First-principles data

double perovskite TiMnLa2O6 by r²SCAN+U (remark: without LO-TO splitting) -> ω_max(Γ) 672 1/cm
Cu2Ba3O5 (space group #71) by r²SCAN (remark: without LO-TO splitting) -> ω_max(Γ) 491 1/cm